[GGA-PBEsol] La2Co2NiPtAs4 (C222): density of states within about 0.4 eV of the Fermi energy = 0.751 states/eV per atom, near-EF spin polarization = -23.68 %, Voigt–Reuss–Hill shear modulus = 38.82 GPa, Hill Young's modulus EH = 103.7 GPa, frequency of the highest optical mode at Γ in the computed cell = 259.0 cm⁻¹, maximum spin magnetic moment on a single atom = 0.894 Bohr magnetons
[LDA] WPtCu (P-6m2): calculated energy band gap = 0.00 eV
[GGA-PBEsol] Cu2In2TeS3 (C2): vt (polycrystal) = 2.145 km/s, θD^el = 253.1 K
[WC] Ti2CuPd5 (I4/mmm) (remark: doubtful: it includes the strain energy of another functional's geometry): formation energy referenced to the Pm-3m phases of TiPd3 and TiCu3 = 4.285 meV atom⁻¹
[LDA] rutile chromium dioxide (P4_2/mnm) (remark: not the ground state): total magnetic moment per atom = 0.00 μB/atom; vs experiment: saturation moment per atom 0.67 μB (approximate)
[PET-MAD-S 1.6 (machine-learned potential)] Y4AsBi3 (Cmmm): cell volume per atom = 29.7 Å³ per atom
[GGA-PBEsol] Sr2Mg2Zn2Si3Ge (C2): E_form = -0.36 eV per atom
[PBEsol+DMFT] NbSiAs (P4/nmm), -2% biaxial strain in the (110) plane: max. long-lived d moment (PM state) = 0.000 Bohr magnetons, max. instantaneous d moment = 1.698 Bohr magnetons, mass enhancement m*/m = 1.052
[HSE06] cubic inverse perovskite Ca3GeO, under uniaxial strain of -0.75% in the [001] direction: density ρ = 3.321 g/cm^3, average nearest-neighbor distance ⟨dNN⟩ = 2.546 Å, smallest first-neighbour distance of oxygen = 2.341 Å, maximum first-shell bond length around oxygen = 2.361 Å, mean transverse strain ε_trans = 0.125 %
[PET-OMAD-S (machine-learned potential)] CsSrBiBr6 (P312): E_form = -1.58 eV per atom
[rVV10] W3S5Se (P3m1): E_form = -0.82 eV per atom
[r²SCAN] Li3HF2 (Immm): wavenumber of the lowest-lying optical phonon at the Brillouin zone centre (negative if imaginary) = 240.3 cm⁻¹, ⟨ε∞⟩ = 2.332, mean long-wavelength refractive index = 1.527